{"formula": "hexagonal VSi2", "sg": "P6_222, no. 180", "case": "bound P–vacancy pair, with the vacancy on the Si site,, P next to 5 V and 9 Si", "xc": "r2SCAN", "smallest ħω of the three localized P modes in a rigid host lattice [meV]": 35, "second-lowest of the three local vibrational mode energies of P (host atoms fixed) [meV]": 36, "energy of the highest of the three local vibrational modes of P in a frozen host lattice [meV]": 40}
{"formula": "trigonal Ta2N", "sg": "P-31m, no. 162", "case": "P at an interstitial site, most stable site, P takes a site of N and pushes that atom out, P next to 6 Ta, host N displaced off the lattice sites", "xc": "r2SCAN", "smallest ħω of the three localized P modes in a rigid host lattice [meV]": 59, "second-lowest of the three local vibrational mode energies of P (host atoms fixed) [meV]": 60, "energy of the highest of the three local vibrational modes of P in a frozen host lattice [meV]": 63}
{"formula": "tetragonal RuO2", "sg": "P4_2/mnm, no. 136", "case": "bound P–vacancy pair, with the vacancy on the O site,, P next to 3 O, host Ru displaced off the lattice sites", "xc": "r2SCAN", "remark": "run without spin, though r2SCAN would give the crystal moments", "smallest ħω of the three localized P modes in a rigid host lattice [meV]": 66, "second-lowest of the three local vibrational mode energies of P (host atoms fixed) [meV]": 72, "energy of the highest of the three local vibrational modes of P in a frozen host lattice [meV]": 80}